Calculated properties

| compound | space group | functional | mean atomic volume [Å^3/atom] |
|---|---|---|---|
| AgNiCuAl | Pmmm | PET-OMat-S (machine-learned potential) | 13 |